Calculated properties

GaMg2PN4 (space group #7), temperature: 300 | Boltzmann equation in PET-MAD, on a structure that the potential relaxed and DFT didn't | mean LTC at 300 K (phonon Boltzmann equation, machine-learned force field) 38.00 W/(m K) | BTE-calculated κ_latt in the direction of easiest heat flow at 300 K (ML interatomic potential) 40.11 W/(m K) | smallest principal value of the MLIP-based BTE lattice thermal conductivity tensor at 300 K 35.12 W/(m K) | lattice thermal conductivity anisotropy ratio κ_max/κ_min at 300 K (BTE, machine-learned potential) 1.14 | isotopically pure mean κL at 300 K (MLIP, BTE) 39.05 W/(m K) | MLIP-predicted mean relative line width of the phonon modes at 300 K from the Peierls-Boltzmann equation 0.57 %
AlCdSbTe (space group #160), temperature: 300 | Boltzmann equation in PET-MAD, on a structure that the potential relaxed and DFT didn't | mean LTC at 300 K (phonon Boltzmann equation, machine-learned force field) 8.39 W/(m K) | BTE-calculated κ_latt in the direction of easiest heat flow at 300 K (ML interatomic potential) 9.23 W/(m K) | smallest principal value of the MLIP-based BTE lattice thermal conductivity tensor at 300 K 6.72 W/(m K) | lattice thermal conductivity anisotropy ratio κ_max/κ_min at 300 K (BTE, machine-learned potential) 1.37 | isotopically pure mean κL at 300 K (MLIP, BTE) 8.56 W/(m K) | MLIP-predicted mean relative line width of the phonon modes at 300 K from the Peierls-Boltzmann equation 0.89 %
CoNiSm2O6 (space group #14), temperature: 300 | Boltzmann equation in PET-OMat, on a structure that the potential relaxed and DFT didn't (remark: without scattering by spins) | mean LTC at 300 K (phonon Boltzmann equation, machine-learned force field) 4.99 W/(m K) | BTE-calculated κ_latt in the direction of easiest heat flow at 300 K (ML interatomic potential) 5.65 W/(m K) | smallest principal value of the MLIP-based BTE lattice thermal conductivity tensor at 300 K 4.32 W/(m K) | lattice thermal conductivity anisotropy ratio κ_max/κ_min at 300 K (BTE, machine-learned potential) 1.31 | isotopically pure mean κL at 300 K (MLIP, BTE) 5.07 W/(m K) | κ_lat (a axis, 300 K, MLIP-BTE) 5.02 W/(m K)
NaF (sodium fluoride) (space group #225), temperature: 300 | Boltzmann equation in PET-MAD, on a structure that the potential relaxed and DFT didn't | mean LTC at 300 K (phonon Boltzmann equation, machine-learned force field) 19.73 W/(m K) | BTE-calculated κ_latt in the direction of easiest heat flow at 300 K (ML interatomic potential) 19.73 W/(m K) | smallest principal value of the MLIP-based BTE lattice thermal conductivity tensor at 300 K 19.73 W/(m K) | lattice thermal conductivity anisotropy ratio κ_max/κ_min at 300 K (BTE, machine-learned potential) 1.00 | isotopically pure mean κL at 300 K (MLIP, BTE) 19.73 W/(m K) | MLIP-predicted mean relative line width of the phonon modes at 300 K from the Peierls-Boltzmann equation 1.90 %; vs measured: thermal conductivity 22 W/(m K) (cubic, single crystal, 250 K)